Calculated properties

TASK run on Al on Ga's site near the interface of amorphous Al2O3 on β-Ga2O3(-201), 2.3 Å into the β-Ga2O3 from interface 1 (remark: one site in one model; shallow levels aren't counted) finished: stable charge across the gap of β-Ga2O3 = 0.00 e